{"formula": "Cr2AsPS8", "case": "sheet", "xc": "PBEsol", "ionisation energy [eV]": 5.68}
{"formula": "CoNiSi4", "sg": "R-3m", "case": "(11-20) surface plane, 3.8 Å thick film", "xc": "PBEsol", "mean distance to the closest neighbouring atom [Å]": 2.278, "film thickness (nucleus to nucleus) [Å]": 2.064, "shortest interatomic contact [Å]": 2.263}